HSE06 hybrid DFT gives a Mn substitutional on Ga in beta-Ga2O3 (charge +1, spin 3/2, on the Ga site with 6 O at a mean 2.00 Å, about Cs symmetry, nucleus: Ga with 4 O at 1.82 to 1.87 Å, 3.35 Å from the atom with the most spin, mean of 2 alike) (remark: the isotropic part lacks core polarization) an isotropic hf interaction constant a of ⁶⁹Ga of 9.07 MHz and a ⁶⁹Ga anisotropic hyperfine parameter b (A∥ = a + 2b) of 0.88 MHz.
DD-PBE0 on HSE06 geometries predicts that the complex formed by a Ga-on-Zn antisite and a N substitutional on O in ZnGaInO4 [P2/m] (Ga and Zn ordered in rows, charge +1, spin 1/2, on the O site with 2 Ga and 2 Zn at a mean 2.03 Å, about Cs symmetry, nucleus: Ga with 3 O at 1.86 to 1.91 Å and 1 N at 1.93 Å, part of the defect, 1.93 Å from the atom with the most spin) (remark: the isotropic part lacks core polarization) has an isotropic hf interaction constant a of ⁶⁹Ga of -122 MHz and a ⁶⁹Ga anisotropic hyperfine parameter b (A∥ = a + 2b) of 1.82 MHz.
DD-PBE0 on HSE06 geometries predicts that a Ga vacancy defect in zinc blende GaAs (charge -1, spin 1, about C3v symmetry, nucleus: Ga with 4 As at 2.44 to 2.47 Å, 2.44 Å from the atom with the most spin, mean of 3 alike) (remark: probably depends on the cell's size; the isotropic part lacks core polarization) has an isotropic hf interaction constant a of ⁶⁹Ga of -13.7 MHz and a ⁶⁹Ga anisotropic hyperfine parameter b (A∥ = a + 2b) of 1.19 MHz.
PBEsol on HSE06 geometries predicts that the complex formed by a Ge substitutional on Ga and a Ga vacancy defect in wurtzite GaN [P63mc] (charge 0, spin 1, about C1 symmetry, nucleus: Ga with 4 N at 1.92 to 1.95 Å, 1.92 Å from the atom with the most spin, the higher in isotropic coupling's size of 2 such) (remark: the isotropic part lacks core polarization) has an isotropic hf interaction constant a of ⁶⁹Ga of -42.1 MHz and a ⁶⁹Ga anisotropic hyperfine parameter b (A∥ = a + 2b) of 0.43 MHz.
DD-PBE0 on HSE06 geometries predicts that interstitial Ga in zinc-blende GaP [F-43m] (charge +2, spin 1/2, about Td symmetry, nucleus: Ga with 4 P at 2.33 to 2.47 Å and 1 Ga at 2.87 Å, 2.87 Å from the atom with the most spin, mean of 6 alike) (remark: the isotropic part lacks core polarization) has an isotropic hf interaction constant a of ⁶⁹Ga of 126 MHz and a ⁶⁹Ga anisotropic hyperfine parameter b (A∥ = a + 2b) of 3.40 MHz.